compound	space group	system	functional	result
YScAlN3	P3m1	+2.4% uniaxial strain along [1-100], other dimensions held	DFT (PBEsol)	E_strained − E_unstrained 6.908 meV atom⁻¹; uniaxial normal stress (compression negative) 8.304 GPa
TaPd	P4/mmm, #123	-	DFT (PBEsol)	density of states within about 0.2 eV of the Fermi energy 0.741 states/eV per atom; ⟨v_F⟩ 5.191 10⁵ m/s; polycrystalline shear modulus in the Voigt-Reuss-Hill approximation 86.12 GPa; isotropic Young's modulus in the Voigt–Reuss–Hill (VRH) scheme 229.8 GPa; elastic stiffness coefficient c11 416.9 GPa; elastic stiffness coefficient c12 107.9 GPa